First-principles data

A Li dopant on a Zn site in zinc silicate-II (under the most favorable growth conditions for the defect) was studied in r²SCAN with HSE06 band edges (remark: further charges may be stable), where its formation energy (E_F = E_g/2) equals 0.92 eV.

Be on B's site in Sr6CaZr(BO3)6 (R-3) (in the growth that favours it most) was studied in r²SCAN with HSE06 band edges, where its formation energy (E_F = E_g/2) equals 0.78 eV.